## (101) surface of α-cristobalite SiO2 with 4.9 Q³ silanols/nm², loss peak (mostly the O-H stretch of hydrogen-bonded OH bonded to La and Si; the lower in wavenumber of 2 such) in the infrared difference spectrum (after less before, reacting groups only, field normal to the surface, 20 cm-1 line width) of the step La-O-H* + Hf(NMe2)4 → La-O-Hf(NMe2)3* + HNMe2 (earlier: LaCp3 binds at O-H and loses Cp as CpH, then H2O replaces the grafted group's Cp with OH, releasing CpH (twice)), A_cell = 1.6 nm²
r²SCAN+rVV10 results
remark: such values missed their lab check in r2SCAN+rVV10; other bonds also changed, which the equation doesn't show; the product may have lower forms
ω_harm: 2982 cm^-1